Relaxed structures from a DFT study of Al(CH3)2Cl adsorbed on Al-terminated RuAl(100) precovered with 16.7 O per nm²

They can include metastable forms and reference structures, such as a clean host or a free molecule. Learned potentials proposed many of the starting structures, and made any amorphous part.

A slab (Al49C2ClH6O18Ru36), relaxed in rev-vdW-DF2 with the first 48 atoms held:
112
Lattice="10.7907 0 0 -4.1503 9.9606 0 0 0 27.5" pbc="T T F"
Al 0 0 6
Al 4.15 0.83 6
Al 8.3 1.66 6
Al 1.66 2.49 6
Al 5.81 3.32 6
Al -0.83 4.15 6
Al 3.32 4.98 6
Al 7.471 5.81 6
Al 0.83 6.64 6
Al 4.98 7.471 6
Al -1.66 8.3 6
Al 2.49 9.131 6
Ru 2.075 0.415 7.496
Ru 6.225 1.245 7.496
Ru -0.415 2.075 7.496
Ru 3.735 2.905 7.496
Ru 7.886 3.735 7.496
Ru 1.245 4.565 7.496
Ru 5.395 5.395 7.496
Ru -1.245 6.225 7.496
Ru 2.905 7.056 7.496
Ru 7.055 7.886 7.496
Ru 0.415 8.716 7.496
Ru 4.565 9.546 7.496
Al 0 0 8.993
Al 4.15 0.83 8.993
Al 8.3 1.66 8.993
Al 1.66 2.49 8.993
Al 5.81 3.32 8.993
Al -0.83 4.15 8.993
Al 3.32 4.98 8.993
Al 7.471 5.81 8.993
Al 0.83 6.64 8.993
Al 4.98 7.471 8.993
Al -1.66 8.3 8.993
Al 2.49 9.131 8.993
Ru 2.075 0.415 10.489
Ru 6.225 1.245 10.489
Ru -0.415 2.075 10.489
Ru 3.735 2.905 10.489
Ru 7.886 3.735 10.489
Ru 1.245 4.565 10.489
Ru 5.395 5.395 10.489
Ru -1.245 6.225 10.489
Ru 2.905 7.056 10.489
Ru 7.055 7.886 10.489
Ru 0.415 8.716 10.489
Ru 4.565 9.546 10.489
Al -0.855 4.099 11.818
Al 0.866 6.74 11.829
Al 1.671 2.586 11.939
Al 3.299 4.948 11.947
Al 4.188 0.814 12
Al 5.828 3.32 12.007
Al 7.416 5.783 11.994
Al 4.98 7.432 11.951
Al -1.656 8.331 11.963
Al 2.46 9.182 12.032
Al 6.596 9.921 11.961
Al 8.286 1.57 12.071
Ru 2.031 0.475 13.336
Ru 0.997 4.802 13.349
Ru -1.088 6.135 13.311
Ru -0.319 2.104 13.415
Ru 3.72 2.912 13.407
Ru 5.299 5.391 13.409
Ru 2.805 6.99 13.359
Ru 6.202 1.29 13.534
Ru 8.037 3.737 13.456
Ru 7.079 7.857 13.511
Ru 0.363 8.659 13.5
Ru 4.605 9.318 13.473
O -2.281 6.809 14.808
O 0.829 1.208 14.904
O -1.278 3.115 14.938
Al 3.081 5.133 15.226
Al -1.793 8.71 15.32
Al 5.44 3.637 15.37
Al 3.01 8.577 15.399
Al 7.886 2.124 15.506
O 1.244 4.835 15.485
Al 10.134 0.1 15.581
O 3.495 3.307 15.646
O 4.872 5.454 15.626
O 2.462 6.869 15.64
O -0.12 8.046 15.616
Al 4.879 0.27 15.661
O 5.908 1.866 15.71
O 7.285 3.935 15.719
O 4.766 8.488 15.71
O -3.577 8.733 15.773
Al 5.921 7.097 15.867
Al 2.194 1.984 15.996
Al 8.173 5.521 16.131
Al 0.618 6.494 16.148
O 3.141 0.461 16.156
Al -0.069 3.754 16.165
O 8.928 1.077 16.414
O -0.908 5.292 16.6
O 2.008 9.385 16.622
O 0.976 2.68 17.018
O 6.973 6.354 17.018
Cl 1.052 6.836 18.342
Al 2.104 9.023 18.407
H 4.319 7.675 18.473
H 4.611 9.406 18.76
H 3.962 0.165 18.89
C 3.921 8.574 18.973
C 4.971 0.215 19.331
H 5.293 1.27 19.299
H 3.966 8.373 20.055
H 0.721 9.909 20.395

A slab (Al49C2ClH6O18Ru36), relaxed in rev-vdW-DF2 with the first 48 atoms held:
112
Lattice="10.7907 0 0 -4.1503 9.9606 0 0 0 27.5" pbc="T T F"
Al 0 0 6
Al 4.15 0.83 6
Al 8.3 1.66 6
Al 1.66 2.49 6
Al 5.81 3.32 6
Al -0.83 4.15 6
Al 3.32 4.98 6
Al 7.471 5.81 6
Al 0.83 6.64 6
Al 4.98 7.471 6
Al -1.66 8.3 6
Al 2.49 9.131 6
Ru 2.075 0.415 7.496
Ru 6.225 1.245 7.496
Ru -0.415 2.075 7.496
Ru 3.735 2.905 7.496
Ru 7.886 3.735 7.496
Ru 1.245 4.565 7.496
Ru 5.395 5.395 7.496
Ru -1.245 6.225 7.496
Ru 2.905 7.056 7.496
Ru 7.055 7.886 7.496
Ru 0.415 8.716 7.496
Ru 4.565 9.546 7.496
Al 0 0 8.993
Al 4.15 0.83 8.993
Al 8.3 1.66 8.993
Al 1.66 2.49 8.993
Al 5.81 3.32 8.993
Al -0.83 4.15 8.993
Al 3.32 4.98 8.993
Al 7.471 5.81 8.993
Al 0.83 6.64 8.993
Al 4.98 7.471 8.993
Al -1.66 8.3 8.993
Al 2.49 9.131 8.993
Ru 2.075 0.415 10.489
Ru 6.225 1.245 10.489
Ru -0.415 2.075 10.489
Ru 3.735 2.905 10.489
Ru 7.886 3.735 10.489
Ru 1.245 4.565 10.489
Ru 5.395 5.395 10.489
Ru -1.245 6.225 10.489
Ru 2.905 7.056 10.489
Ru 7.055 7.886 10.489
Ru 0.415 8.716 10.489
Ru 4.565 9.546 10.489
Al 0.01 0.076 11.937
Al 5.802 3.266 11.919
Al 7.526 5.834 11.906
Al 4.928 7.464 11.893
Al 2.438 9.078 11.934
Al 4.103 0.82 11.958
Al 8.345 1.713 12.009
Al 1.719 2.511 12.002
Al -0.856 4.148 11.974
Al 3.351 4.963 11.974
Al 0.775 6.673 11.964
Al -1.676 8.269 11.986
Ru 1.26 4.665 13.315
Ru 6.97 7.912 13.294
Ru 2.01 0.398 13.423
Ru 6.247 1.113 13.431
Ru 7.733 3.824 13.431
Ru 5.533 5.355 13.367
Ru 0.318 8.705 13.387
Ru 4.566 9.527 13.375
Ru -0.338 2.168 13.52
Ru 3.818 2.87 13.525
Ru -1.274 6.129 13.534
Ru 2.9 7.091 13.452
O 4.332 6.312 14.789
O 7.449 0.197 14.884
O 5.855 8.783 14.876
O 5.122 1.749 15.048
Al 0.625 6.945 15.159
Al -2.019 8.28 15.213
Al 8.322 1.812 15.257
Al -0.124 3.996 15.314
Al -0.144 0.528 15.518
Al 5.476 3.587 15.47
O 1.561 0.009 15.555
O 3.55 3.733 15.604
O 1.216 5.204 15.584
O 2.33 7.393 15.616
Al 2.471 2.058 15.731
O 0.693 2.438 15.738
O 7.345 3.305 15.654
O -0.244 8.523 15.738
O -1.33 5.17 15.84
Al 7.71 5.276 15.756
Al 2.993 5.499 15.814
Al 5.688 7.149 15.834
O 7.57 7.135 16.02
O 5.962 5.243 16.241
Al 4.616 0.286 16.348
Al 3.142 8.909 16.288
O 9.292 1.047 16.493
O 3.38 1.292 16.977
O 4.556 7.994 17.006
O 1.919 9.771 17.117
Cl 3.144 5.476 18.071
Al 4.491 7.397 18.74
H 6.398 5.641 18.891
H 7.067 7.287 18.95
C 6.225 6.656 19.28
H 2.345 8.681 19.425
C 3.307 8.428 19.893
H 3.784 9.378 20.184
H 6.283 6.598 20.379
H 3.099 7.873 20.823

A slab (Al48O18Ru36), relaxed in rev-vdW-DF2 with the first 48 atoms held:
102
Lattice="10.7907 0 0 -4.1503 9.9606 0 0 0 27.5" pbc="T T F"
Al 0 0 6
Al 4.15 0.83 6
Al 8.3 1.66 6
Al 1.66 2.49 6
Al 5.81 3.32 6
Al -0.83 4.15 6
Al 3.32 4.98 6
Al 7.471 5.81 6
Al 0.83 6.64 6
Al 4.98 7.471 6
Al -1.66 8.3 6
Al 2.49 9.131 6
Ru 2.075 0.415 7.496
Ru 6.225 1.245 7.496
Ru -0.415 2.075 7.496
Ru 3.735 2.905 7.496
Ru 7.886 3.735 7.496
Ru 1.245 4.565 7.496
Ru 5.395 5.395 7.496
Ru -1.245 6.225 7.496
Ru 2.905 7.056 7.496
Ru 7.055 7.886 7.496
Ru 0.415 8.716 7.496
Ru 4.565 9.546 7.496
Al 0 0 8.993
Al 4.15 0.83 8.993
Al 8.3 1.66 8.993
Al 1.66 2.49 8.993
Al 5.81 3.32 8.993
Al -0.83 4.15 8.993
Al 3.32 4.98 8.993
Al 7.471 5.81 8.993
Al 0.83 6.64 8.993
Al 4.98 7.471 8.993
Al -1.66 8.3 8.993
Al 2.49 9.131 8.993
Ru 2.075 0.415 10.489
Ru 6.225 1.245 10.489
Ru -0.415 2.075 10.489
Ru 3.735 2.905 10.489
Ru 7.886 3.735 10.489
Ru 1.245 4.565 10.489
Ru 5.395 5.395 10.489
Ru -1.245 6.225 10.489
Ru 2.905 7.056 10.489
Ru 7.055 7.886 10.489
Ru 0.415 8.716 10.489
Ru 4.565 9.546 10.489
Al -0.861 4.093 11.822
Al 0.874 6.747 11.847
Al 1.675 2.563 11.924
Al 4.985 7.424 11.95
Al 4.178 0.817 11.98
Al 5.834 3.328 12.004
Al 3.305 4.972 11.958
Al 7.4 5.775 12
Al -1.66 8.337 11.959
Al 2.456 9.187 12.022
Al 6.585 9.914 11.976
Al 8.283 1.558 12.084
Ru 2.034 0.475 13.34
Ru 1.041 4.75 13.288
Ru -1.109 6.151 13.289
Ru -0.315 2.097 13.423
Ru 3.725 2.912 13.392
Ru 5.296 5.39 13.43
Ru 2.803 7.049 13.409
Ru 6.173 1.304 13.512
Ru 8.048 3.727 13.475
Ru 7.091 7.856 13.536
Ru 0.355 8.68 13.484
Ru 4.586 9.266 13.505
O -2.249 6.834 14.815
O 0.851 1.218 14.919
O -1.262 3.1 14.957
Al 3.108 5.071 15.211
Al -1.773 8.76 15.343
Al 5.462 3.611 15.373
O 1.294 4.669 15.37
Al 7.882 2.087 15.529
Al 0.516 6.414 15.513
Al 10.146 0.073 15.569
O 4.889 5.423 15.648
O -0.091 8.114 15.627
O 5.928 1.843 15.681
O 3.535 3.267 15.656
O 7.311 3.915 15.727
O 2.389 6.758 15.718
Al 3.027 8.448 15.732
Al 4.922 0.201 15.81
O 4.782 8.398 15.816
O -3.56 8.724 15.771
Al 5.963 7.044 15.875
Al 2.216 1.977 16.03
Al 8.231 5.506 16.099
O 3.153 0.457 16.199
Al -0.03 3.72 16.173
O 8.954 1.046 16.401
O -0.804 5.332 16.509
O 2.034 9.406 16.707
O 7.039 6.319 17.015
O 1.007 2.674 17.069
